First-principles data

amorphous MoO3, OH coverage 4.1 nm⁻² (native MoOx model), reaction C4H9S* + H2 → BuSH + H* at a full inhibitor layer of butanethiol (bound by BuSH + OH* → C4H9S* + H2O; 4.1 per nm²), at a gas pressure of 10 Pa, in a 1.46 nm² simulation cell by transition-state theory on r²SCAN+rVV10 (remark: this method missed its lab check on layers' densities and losses; a lower path may exist; one patch of a glass that a learned potential made) => Arrhenius activation energy of the reaction from the adsorbed state (250 °C) 1.35 eV, log10 of the prefactor of the reaction from the adsorbed state in s⁻¹ (250 °C) 10.5, log10 of the rate constant of the reaction from the adsorbed state in s⁻¹ (250 °C) -2.6, log10 of the reverse rate constant in s⁻¹ (250 °C) 10.3, log10 of the reaction probability per collision (250 °C) -15.6
bare TiN(100), reaction MoCl5 → MoCl4* + Cl* at a full inhibitor layer of ethanethiol (bound by EtSH → C2H5S* + ½ H2; 5.0 per nm²), less one molecule per cell,, 1.78 nm² cell, gas at 10 Pa by transition-state theory on optB88-vdW//r²SCAN+rVV10 (remark: not checked against measurements; from a constrained structure, not a true saddle; the product can fall back, so it assumes a further step that takes 1 s; with estimated vibrations) => log10 of the net rate per site in s⁻¹, ignoring competing reactions (250 °C) -2.0, log10 of the net rate per site in s⁻¹, ignoring competing reactions (400 °C) -1.5, log10 of the net rate per site in s⁻¹, ignoring competing reactions (550 °C) -1.1
amorphous HfO2 (6.7 OH per nm²) after chemisorption of molybdenocene dihydride (MoCp2H2) as O-MoH(C5H5)2* at O-H* sites with release of H2, reaction MoH(C5H5)2* + H2 → MoH2(C5H5)* + CpH, at a gas pressure of 10 Pa, in a 1.19 nm² simulation cell by transition-state theory on HSE06-D3(BJ)//r²SCAN+rVV10 (remark: not checked against measurements; a lower path may exist; one patch of a glass that a learned potential made; the reference surface relaxed to a lower form; with estimated vibrations) => log10 of the net rate per site in s⁻¹, ignoring competing reactions (150 °C) -16.0, log10 of the net rate per site in s⁻¹, ignoring competing reactions (250 °C) -12.2, log10 of the net rate per site in s⁻¹, ignoring competing reactions (350 °C) -9.6, log10 of the net rate per site in s⁻¹, ignoring competing reactions (450 °C) -7.6
bare Ru(0001), bis(ethylcyclopentadienyl)ruthenium adsorbed on a full inhibitor layer of (3-aminopropyl)triethoxysilane (bound by APTES → SiC9H22NO3* + ½ H2; 1.3 per nm²), less one molecule per cell,, 1.57 nm² cell by transition-state theory on r²SCAN+rVV10 (remark: not checked against measurements; with estimated vibrations) => Arrhenius activation energy of molecular desorption (250 °C) 2.08 eV, log10 of the prefactor of molecular desorption in s⁻¹ (250 °C) 18.5, log10 of the rate constant of molecular desorption in s⁻¹ (150 °C) -6.3, log10 of the rate constant of molecular desorption in s⁻¹ (250 °C) -1.5, log10 of the rate constant of molecular desorption in s⁻¹ (350 °C) 1.7
SiO2(101) in the α-cristobalite phase functionalized with Si-H groups at 4.9 nm⁻², RuO4 adsorbed, supercell area of 1.63 nm² by HSE06-D3(BJ)//r²SCAN+rVV10 (remark: not checked against measurements; a lower, reacted state exists) => molecular adsorption energy (negative if bound) -0.38 eV
clean W(110) surface, reaction [C6H5N]H* + Al(iBu)3 → [C6H5N]Al(iBu)2* + isobutane (Al(iBu)3 = triisobutylaluminium) at a full inhibitor layer of aniline (bound by aniline → C6H6N* + ½ H2; 2.7 per nm²), at a gas pressure of 10 Pa, in a 1.48 nm² simulation cell by transition-state theory on r²SCAN+rVV10 (remark: not checked against measurements; with estimated vibrations) => Arrhenius activation energy of the reaction from the adsorbed state (250 °C) 1.13 eV, log10 of the prefactor of the reaction from the adsorbed state in s⁻¹ (250 °C) 13.1, log10 of the rate constant of the reaction from the adsorbed state in s⁻¹ (250 °C) 2.2, log10 of the reverse rate constant in s⁻¹ (250 °C) -2.4, Arrhenius activation energy of desorption of the gaseous product (250 °C) 0.66 eV, log10 of the prefactor of desorption of the gaseous product in s⁻¹ (250 °C) 16.3
clean Cu(111) surface, reaction [C6H6N]* + SiH2(NEt2)2 → NEt2* + [C6H6N]SiH2(NEt2) (SiH2(NEt2)2 = bis(diethylamino)silane) at a full inhibitor layer of aniline (bound by aniline → C6H6N* + ½ H2; 5.4 per nm²), supercell area of 1.48 nm² by r²SCAN+rVV10 (remark: a surface atom is drawn up, over an unknown barrier; an unconfirmed saddle) => reacting Si-N distance at the transition state (shorter of two) 1.80 Å, reacting Si-N distance at the transition state (longer of two) 2.56 Å, reacting N-Cu distance at the transition state (shorter of two) 1.92 Å, reacting N-Cu distance at the transition state (longer of two) 2.15 Å
(2×1)-O/Mo(110) with 1/2 ML of O at 3-fold sites, reaction C4H9S* → C4H8 + S* + H* at a full inhibitor layer of butanethiol (bound by BuSH → C4H9S* + ½ H2; 5.0 per nm²), supercell area of 1.82 nm² by transition-state theory on r²SCAN+rVV10 (remark: this method missed its lab check on layers' densities and losses; with estimated vibrations) => log10 of the rate constant of desorption of the gaseous product in s⁻¹ (250 °C) 10.7
a-Si3N4 surface bearing 4.3 NH2 groups and 4.3 NH groups per nm², reaction C8H18O3P* + H* → C8H18 + HO3P* at a full inhibitor layer of octylphosphonic acid (bound by OctPO3H2 + NH2* → PC8H18O3* + NH3; 4.3 per nm²), supercell area of 1.16 nm² by rev-vdW-DF2//r²SCAN+rVV10 (remark: r2SCAN+rVV10 missed its lab check on layers' densities and losses; its edge-sharing tetrahedra may be unusually reactive; one patch of a glass that a learned potential made; other bonds change too; the slab has a lower form) => reaction energy (to the adsorbed products) 2.50 eV, reaction energy (to the separated products) 3.04 eV, desorption energy of the gaseous product 0.54 eV